Simulation summary

BaCsSb in P63/mmc, element: Ba by r²SCAN+rVV10, harmonic -> minimum optical phonon frequency at q = 0 (r2SCAN, imaginary given as negative) 42 cm⁻¹, highest Γ-point phonon frequency without LO-TO splitting (r2SCAN) 100 cm⁻¹, r2SCAN frequency of the softest cell-doubling mode (imaginary shown as negative) 24 cm⁻¹, r2SCAN most negative phonon frequency (0 if no imaginary modes) 0 cm⁻¹, phonon cutoff frequency from r2SCAN 128 cm⁻¹, r²SCAN mean phonon frequency 68 cm⁻¹
cubic Laves phase Be2Cu by r²SCAN, harmonic -> minimum optical phonon frequency at q = 0 (r2SCAN, imaginary given as negative) 200 cm⁻¹, highest Γ-point phonon frequency without LO-TO splitting (r2SCAN) 893 cm⁻¹, r2SCAN frequency of the softest cell-doubling mode (imaginary shown as negative) 139 cm⁻¹, r2SCAN most negative phonon frequency (0 if no imaginary modes) 0 cm⁻¹, phonon cutoff frequency from r2SCAN 893 cm⁻¹, r²SCAN mean phonon frequency 405 cm⁻¹